DFT results

1. a Ga dangling bond (backed by three N) with Ge in place of the Ga near the interface of Si3N4 on the polar faces of Al0.25Ga0.75N, 0.6 Å into the Al0.25Ga0.75N from interface 1, the metal face, (0001), of Al0.25Ga0.75N against Si3N4: DFT (r2SCAN) (remark: one site in one model; shallow levels aren't counted) stable charge with the Fermi level at the VBM of Al0.25Ga0.75N 2 e, stable charge with the Fermi level at the CBM of Al0.25Ga0.75N 0.00 e